Within PBEsol, the band of the twist of CH2 bonded to two C (one mode per cell) at the reacting site after the step O-H* + Si(nPr)Cl3 → O-Si(nPr)Cl2* + HCl on amorphous SiO2 surface carrying 4.1 × 10¹⁴ OH/cm² (lateral cell size 1.5 nm²) (remark: such values missed their lab check in r2SCAN+rVV10; one small patch, and a learned potential made the glass; the product may have lower forms) is found to have a ν̃_harm of 1272 1/cm.
The band of the symmetric Si-C stretch of CH3 bonded to Si (one mode per cell) at the reacting site after the step Si-H* + SiMe3(NMe2) → Si-SiMe3* + HNMe2 on Si(100)-(2×1):H with one H bonded to each Si of every dimer (lateral cell size 1.2 nm²) was studied in PBEsol (remark: the product may have lower forms), where its ν̃_harm equals 615 1/cm.
Within PBEsol at r2SCAN's lattice, oxygen-site carbon next to hafnium-site strontium in monoclinic HfO2 in P21/c (charge -2, at a 3-fold site of O, C1 symmetry, local vibrational mode: the only one, an asymmetric Hf-C-Hf stretch) (remark: its lab check passed, but had no case like this) is found to have a ν_harm of 872 1/cm.
Silicon-site magnesium next to silicon-site phosphorus in β-N4Si3 in P63/m (charge -1, C1 symmetry, local vibrational mode: the 2nd highest of 4 found about its light atoms, mostly of atoms other than the defect's P) was studied in HSE06 at r2SCAN's lattice (remark: further local modes may be missing), where its ν_harm equals 1203 1/cm.
Within rev-vdW-DF2, the band of the O-H stretch of OH bonded to Mo (one mode per cell) at the reacting site after the step O-MoF5* + H2O → O-MoF4(OH)* + HF (earlier: MoF6 binds at O-H and loses F as HF) on OH-terminated α-Al2O3(0001) with 15.3 bridging OH nm⁻² (lateral cell size 1.4 nm²) (remark: such values missed their lab check in r2SCAN+rVV10; the product may have lower forms) is found to have a ν̃_harm of 3631 1/cm.